Formula, System, Functional, Remark, "Formation energy per surface charge pair from the bare film and HF, with H2O as byproduct (negative values are favorable) [eV]"
"slab model of the orthorhombic Pca21 HfO2 (001) surface (free-standing, 6 cation layers)", "polar axis [001], (1×2) surface cell of 52 Å² with 1 × (F⁻ adsorbed on the P+ surface, F substituted for O on the P− surface)", HSE06 on r2SCAN+rVV10 geometries, "not checked against measurements; includes the effect of the field from its faces' net charge; rough, as the bare film leaves this phase", 0.094